Calculated properties

| compound | space group | method | remark | result | observed |
|---|---|---|---|---|---|
| BiSb$_{3}$In$_{4}$O$_{12}$ | Pm | HSE06 | - | formation energy from the elements -1.31 eV/atom | - |
| NaAl2S3I | Cm | mTASK | doubtful | hole effective mass m$_{h}$* harmonically averaged over directions 0.797 mₑ | - |
| AlGaN2 | Cm | PET-OMAD-S (machine-learned potential) | - | VRH shear modulus G 106.2 GPa; VRH-averaged elastic modulus E 268.4 GPa; highest zone-center phonon frequency of the computed cell 694.8 cm-1; alloy formation enthalpy from the P63mc parent compounds AlN and GaN 2.318 meV/atom; Poisson's ratio (Hill) 0.264; calculated Vickers hardness (empirical relation) 16.03 GPa | - |
| Ag$_{2}$Se | Cmcm | GW (G0W0 from r2SCAN) | - | computed E$_{g}$ 1.18 eV | Ag2Se (phase not stated): band gap = 0.15 eV (298 K, direct) |